Calculated properties

Calculations on tetragonal ordered Ga0.8Al0.2Sb [No. 119] with PET-MAD-S 1.6 (machine-learned potential) yield an elastic stiffness c44 of 35.84 GPa, a VRH Poisson's ratio of 0.264, an empirical Vickers hardness estimate of 4.156 GPa, a polycrystalline longitudinal sound velocity of 4.048 km s⁻¹, a transverse acoustic velocity vT in polycrystalline form of 2.294 km s⁻¹ and a Debye temperature derived from elastic moduli of 247.1 K.

With rigid-ion Morse (force field), we obtain for Zr2TiSiO8 [I-4m2] an elastic stiffness c44 of 57.30 GPa.